{"formula": "baddeleyite (zirconium oxide)", "case": "Vac_O, charge -1, spin 1/2, on the O site with 4 Zr at a mean 2.21 Å, about C1 symmetry, nucleus: Zr with 6 O at 2.10 to 2.29 Å, with the most spin", "xc": "PBEsol on HSE06 geometries", "remark": "not checked against measurements", "quadrupolar coupling constant of ⁹¹Zr [MHz]": -26.6}
{"formula": "ordered Hf₀.₅Zr₀.₅O₂", "sg": "Pc, No. 7", "case": "C_O–Vac_O pair, polar orthorhombic phase, Hf and Zr in alternate (001) planes, charge -1, spin 1/2, on the O site with 1 Hf and 2 Zr at a mean 2.11 Å and the O site with 2 Hf and 2 Zr at a mean 2.19 Å, about C1 symmetry, nucleus: Zr with 6 O at 2.11 to 2.23 Å, with the most spin", "xc": "r2SCAN on HSE06 geometries", "remark": "this charge is never the stable one", "quadrupolar coupling constant of ⁹¹Zr [MHz]": -50.0, "spin density integrated over the atom's Voronoi cell [electrons]": 0.350}